DFT results

ordered FeSe0.5Te0.5 in P-6m2, hexagonal / DFT-PBEsol / average volume per atom: 16.1 A^3/atom